compound  system  theory  remark  saddle-point electronic energy on the singlet PES relative to the reactant asymptote [kJ/mol]  transition-state electronic energy relative to the separated reactants (triplet path) [kJ/mol]
gas-phase oxidative addition Ru(PhEt) + CH3CH2I → Ru(C2H5)(PhEt)I  PhEt: ethylbenzene  ωB97M-V on a saddle from the learned potential OrbMol-v2  not checked against measurements; DFT didn't confirm this saddle; backside and radical paths weren't searched  -28.7  -33.0